Calculated properties

According to DFT (r2SCAN), SrIn₂ (P6/mmm, no. 191) (remark: doubtful: it relaxed to a cell whose proportions differ from the given one's by over 8%) has a density of states within about 0.2 eV of the Fermi energy of 0.477 states/eV per atom, a mean magnitude of the group velocity on the Fermi surface of 7.346 10⁵ m/s, a G_Hill of 17.20 GPa, a Young's modulus (Voigt–Reuss–Hill average) of 42.53 GPa, a single-crystal elastic constant C11 of 89.00 GPa and a single-crystal elastic constant C12 of 22.42 GPa.
At the DFT (r2SCAN) level, Ca2LaTaO6 (R-3) shows a calculated band-gap energy of 4.3 eV.
At the DFT-PBEsol level, Pd2Cu2Ag3 (Cm) shows a density of states within about 0.2 eV of the Fermi energy of 0.291 states/eV per atom.
At the hybrid DFT (HSE06) level, YWN3 (C2/c) (at 5 GPa) shows a lattice constant a of 10.72 Å, a cell length b of 9.139 Å, a unit cell dimension c of 6.051 Å, a ρ_calc of 7.453 g/cm3, an average nearest-neighbor distance of 1.910 Å and a shortest W nearest-neighbour distance of 1.766 Å.